Simulation summary

[r2SCAN] La2Pd2Cd [P4/mbm], (301) surface: surface energy = 1.00 J/m2
[r2SCAN+rVV10] BaNiPoO6 [P312], (10-11) surface, no spin (remark: may be polar): surface energy = 0.87 J/m2
[vdW-DF3-opt2] BiBrCl6(1 0 0) [C2, no. 5]: surface energy = 0.11 J/m2
[r2SCAN] K3Bi4Te8(01-12) [R-3m, no. 166], another cut: surface energy = 0.20 J/m2
[r2SCAN] WC-type ZrSe(20-21): surface energy = 1.53 J/m2
[r2SCAN] CaAuPb(10-13) [P-6m2, no. 187]: surface energy = 0.68 J/m2
[r2SCAN] Li2BeO2(1 0 3) [I-42d, no. 122]: surface energy = 1.25 J/m2
[r2SCAN] dirhodium trioxide(II), (2 1 1)-oriented surface: surface energy = 1.96 J/m2